First-principles data

Calculations on PdPtGe2S4Se2 (Cm) with DFT (LDA) (remark: doubtful: it includes the strain energy of another functional's geometry) yield an alloy formation enthalpy from the C2/m parent compounds PtGeS₂Se and PdGeS₂Se of -0.541 meV per atom.